With DFT (r2SCAN), we obtain for the (101) surface of La6MgCo2 [Immm] (no spin) a surface formation energy of 0.73 J/m². Calculations on In2Li2SiSe6(010) [Cc] with DFT (r2SCAN) yield a surface formation energy of 0.36 J/m².